Simulation summary

## monoclinic C₈H₉F₂N₃O₄ [P2₁]
r²SCAN+rVV10 results
Pugh ratio (K/G): 2.00
longitudinal sound velocity: 4.09 km/s
S-wave velocity VS: 2.24 km/s
average sound speed v_avg: 2.50 km/s
θD: 361 K
minimal lattice thermal conductivity (k_min): 1.1 W m⁻¹ K⁻¹

## Cu2MgSiSe2S2 [Fmm2]
r2SCAN results
pressure coefficient of the band gap dE_g/dP: 66.1 meV/GPa
theoretical band-gap deformation potential dE_g/d ln V: -4.82 eV
theoretical logarithmic volume derivative of the minimum direct bandgap: -4.82 eV
bulk modulus: 72.9 GPa

## monoclinic TiMoF₆ [C2/m]
r²SCAN+U results
number of electrons in occupied 3d states per Ti atom: 1.9
centroid of the occupied Ti 3d PDOS (E_VBM = 0): -3.64 eV
number of electrons in occupied 4d states per Mo atom: 3.8
centroid of the occupied Mo 4d PDOS (E_VBM = 0): -3.86 eV
number of electrons in occupied 2p states per F atom: 5.6
centroid of the occupied F 2p PDOS (E_VBM = 0): -5.96 eV

## KTlReCl6 [P-31c]
r²SCAN+rVV10 results
average partial charge on potassium by Bader partitioning: 0.87 e
average partial charge on thallium by Bader partitioning: 0.79 e
average partial charge on rhenium by Bader partitioning: 1.84 e
average partial charge on chlorine by Bader partitioning: -0.58 e

## Ba2Nb6O15(TeO3)2 [C2/m]
r2SCAN results
average partial charge on barium by Bader partitioning: 1.69 e
average partial charge on niobium by Bader partitioning: 2.90 e
average partial charge on tellurium by Bader partitioning: 2.35 e
average partial charge on oxygen by Bader partitioning: -1.21 e

## tetragonal Cu₂HgO [I4₁/amd]
r2SCAN results
in-plane (ab) hole effective mass: 1.2 m₀
hole effective mass along the c axis: 3.3 m₀

## monoclinic Bi₂CoRhO₆ [P2₁/c]
r²SCAN+U results
C44: 74.5 GPa
C55: 59.1 GPa
C66: 44.3 GPa
C15: -18.7 GPa
C25: -9.3 GPa
C35: -7.7 GPa

## monoclinic RbKCO₃ [C2/c]
r2SCAN results
absolute value of the nuclear quadrupole coupling constant of potassium: 0.903 MHz
max. NQR freq. (K): 0.472 MHz
Vzz(C): 3.07 ×10²¹ V/m²
C-site field-gradient asymmetry parameter: 0.00

## orthorhombic BaNd₂NiO₅ [Immm]
r²SCAN+U results
Vzz(Ba): 9.86 ×10²¹ V/m²
Ba-site field-gradient asymmetry parameter: 0.91
absolute value of the nuclear quadrupole coupling constant of barium: 56.3 MHz
max. NQR freq. (Ba): 31.8 MHz
Vzz(Ni): -12.1 ×10²¹ V/m²
Ni-site field-gradient asymmetry parameter: 0.06

## monoclinic Y₅P₄Se [C2/m]
r2SCAN results
number of electrons in occupied 4d states per Y atom: 2.0
number of electrons in occupied 3p states per P atom: 4.0
barycentre of the filled part of the P 3p band referenced to the Fermi energy: -2.97 eV
number of electrons in occupied 4p states per Se atom: 4.7
barycentre of the filled part of the Se 4p band referenced to the Fermi energy: -4.52 eV

## tetragonal Sr₅Ga₂Bi [I4/mcm]
r2SCAN results
net spin moment: 0.29 μB/atom

## La2SbTe [P4/mmm]
r²SCAN+rVV10 results
volume-normalized absorption cross section of a small nanosphere in water (400–700 nm): 12 μm²/μm³
volume-normalized absorption cross section of a small nanosphere in water (700–1350 nm): 14 μm²/μm³